Within PBEsol, Rb2KNb3O9 in P3m1 is found to have an E_onset (α = 10 μm⁻¹) of 3.212 eV, a reflectance R at λ = 589 nm of 19.82 %, a RI at 589 nm of 2.605, an Im(ñ) at 589 nm of 0.000, a RI at 193 nm of 1.577 and an Im(ñ) at 193 nm of 0.300.